formula & symmetry & case & functional & remark & result \\
\hline
monoclinic ZrO$_2$ & - & Si–Ti complex (Si$_{\mathrm{Zr}}$–Ti$_{\mathrm{Zr}}$), in its lowest form at each charge & r2SCAN & not checked against measurements & relaxation volume (charge 0) -2.2 Å³; slope of the formation energy with tensile biaxial strain in the (001) plane (charge 0) 239 meV/%; slope of the formation energy with tensile strain under uniaxial stress along [100] (charge 0) 39 meV/% \\
4H-SiC & P63mc & Mg on Si's site next to interstitial C, in its lowest form at each charge & r2SCAN & not checked against measurements & relaxation volume (charge 0) 17.5 Å³; slope of the formation energy with tensile biaxial strain in the (001) plane (charge 0) -455 meV/%; slope of the formation energy with tensile strain under uniaxial stress along [100] (charge 0, minimum over orientations) -292 meV/%; slope of the formation energy with tensile strain under uniaxial stress along [100] (charge 0, maximum over orientations) -115 meV/% \\
zircon-type HfSiO$_4$ & - & P–vacancy complex (P$_{\mathrm{Si}}$–Va$_{\mathrm{Hf}}$), in its lowest form at each charge & r2SCAN & not checked against measurements & relaxation volume (charge -1, Fermi level at the valence band top) 3.3 Å³; relaxation volume (charge -1, Fermi level at the conduction band bottom) -0.7 Å³; slope of the formation energy with tensile biaxial strain in the (001) plane (charge -1, Fermi level at the valence band top) -52 meV/%; slope of the formation energy with tensile strain under uniaxial stress along [100] (charge -1, Fermi level at the valence band top, minimum over orientations) -87 meV/%; slope of the formation energy with tensile strain under uniaxial stress along [100] (charge -1, Fermi level at the valence band top, maximum over orientations) 37 meV/% \\